{"compound": "L10 PtZn", "space_group": "No. 123", "system": "(102)-oriented surface", "method": "r2SCAN", "work function [eV]": 4.58}
{"compound": "Sr2Ir2Al", "space_group": "No. 15", "system": "(11-1)-oriented surface", "method": "PBE", "work function [eV]": 2.67}
{"compound": "ZrVP", "space_group": "No. 62", "system": "(111)-oriented surface", "method": "r2SCAN", "work function [eV]": 3.31}
{"compound": "Zn2SbI", "space_group": "No. 164", "system": "(0001)-oriented surface", "method": "r2SCAN+D4", "work function [eV]": 3.70}
{"compound": "NdPt2H2", "space_group": "No. 191", "system": "(21-31)-oriented surface", "method": "r2SCAN", "work function [eV]": 3.92}
{"compound": "IrGa", "space_group": "No. 198", "system": "(100)-oriented surface", "method": "r2SCAN", "work function [eV]": 4.89}
{"compound": "CsLa2Th2Ni4", "space_group": "No. 71", "system": "(010)-oriented surface, spin-paired calculation", "method": "r2SCAN+rVV10", "work function [eV]": 1.89}
{"compound": "TaSiAs", "space_group": "No. 129", "system": "(001)-oriented surface", "method": "r2SCAN+rVV10", "work function [eV]": 5.26}
{"compound": "LiLu2Ru", "space_group": "No. 225", "system": "(111)-oriented surface", "method": "r2SCAN+rVV10", "work function [eV]": 2.84}
{"compound": "RbBaNi4As4", "space_group": "No. 123", "system": "(001)-oriented surface, spin-paired calculation", "method": "PBE", "work function [eV]": 1.14}
{"compound": "Cs4Au7Sn2", "space_group": "No. 166", "system": "(0001)-oriented surface", "method": "PBE", "work function [eV]": 2.26}
{"compound": "Pt2Zn", "space_group": "No. 139", "system": "(105)-oriented surface", "method": "PBE", "work function [eV]": 5.21}
{"compound": "ThRu2Si2", "space_group": "I4/mmm", "system": "(001) surface, another cut", "method": "r2SCAN+rVV10", "work function [eV]": 2.44}
{"compound": "BaNi4Ge", "space_group": "No. 65", "system": "(010)-oriented surface, spin-paired calculation", "method": "r2SCAN", "work function [eV]": 2.45}
{"compound": "fluorite-type LaH2", "space_group": "No. 225", "system": "(331)-oriented surface", "method": "r2SCAN+rVV10", "work function [eV]": 1.96}
{"compound": "Ta2Si", "space_group": "No. 140", "system": "(211)-oriented surface", "method": "r2SCAN", "work function [eV]": 4.39}
{"compound": "Ba2CuNiN2", "space_group": "No. 14", "system": "(001)-oriented surface", "method": "r2SCAN", "work function [eV]": 1.62}
{"compound": "Au", "space_group": "Fm-3m", "system": "(331) surface", "method": "PBE", "work function [eV]": 5.02, "experiment": "Au (Fm-3m): work function = 5.1 eV (approximate value)"}
{"compound": "CuHg4Te5", "space_group": "No. 44", "system": "(010)-oriented surface", "method": "PBE", "work function [eV]": 5.06}
{"compound": "YPdGe2", "space_group": "Immm", "system": "(013) surface", "method": "r2SCAN", "work function [eV]": 4.49}
{"compound": "Sc2ZrAl", "space_group": "No. 139", "system": "(101)-oriented surface", "method": "PBE", "work function [eV]": 3.75}
{"compound": "Co2P", "space_group": "Fm-3m", "system": "(331) surface, no spin", "method": "PBE", "work function [eV]": 4.58}
{"compound": "Heusler Pd2ZrIn", "system": "(111)-oriented surface", "method": "r2SCAN", "work function [eV]": 4.55}
{"compound": "HfGeTe", "space_group": "No. 129", "system": "(001)-oriented surface", "method": "r2SCAN+rVV10", "work function [eV]": 4.71}